Computed values

compound, space group, method, result
Cu2SrO2, I4_1/amd, r²SCAN shifted to the HSE06 gap, refractive index in the long-wavelength limit 2.23; high-frequency dielectric constant 4.96; refractive index n (λ = 589 nm) 2.35; double refraction at long wavelengths 0.051; birefringence at 589 nm 0.078; Abbe number (νd) 12
IrYNa2O6, P2_1/c, r2SCAN, magnitude of the Ir spin magnetic moment with spin-orbit coupling 0.59 μ_B